Calculated properties

DFT-r2SCAN predicts that monoclinic C$_{3}$S$_{3}$Sc$_{4}$Y$_{2}$ (space group C2/c) has an electrons per atom (filled shells, Y 4d) of 1.9, an electrons per atom (filled shells, Sc 3d) of 1.6, an electrons per atom (filled shells, C 2p) of 3.5, a band centre from the valence band top (filled shells, C 2p) of -1.39 eV, an electrons per atom (filled shells, S 3p) of 4.8 and a band centre from the valence band top (filled shells, S 3p) of -3.56 eV.
r²SCAN+rVV10 predicts that Ba2PdCuSb2 (space group P-6m2) has a colour CIELAB (L*) of 69, a colour CIELAB (a*) of -5, a colour CIELAB (b*) of 11 and a colour CIELAB (C*) of 13.